DFT results

At the ωB97M-V//ωB97X-D3(BJ) level, the gas-phase dissociation Rh(EtCp)(cod)⁺ → Rh(cod)⁺ + EtCp (cod: 1,5-cyclooctadiene) (remark: not checked against measurements) shows an energy change on dissociation at 0 K of 3.54 eV.